An O atom (bonded to 2 In and 1 Ga; 3.32 Å from the defect) at an O vacancy holding one H (charge +1; as H on metal; the missing O was bonded to 3 Ga; nearest metals Ga at 1.9 Å, Ga at 1.9 Å, Ga at 2.6 Å, In at 3.2 Å and Ga at 3.3 Å) in amorphous In-Ga-O with In:Ga = 1:2 was studied in HSE06 on r2SCAN geometries (remark: such values missed their lab check; a learned potential made the glass), where its quadrupole coupling C_Q of ¹⁷O equals 5.14 MHz.